Simulation summary

Formula	Symmetry	Functional	Density of states within about 0.4 eV of the Fermi level [states/eV per atom]
BaPbRhGe2	Fmm2	LDA (VWN)	0.450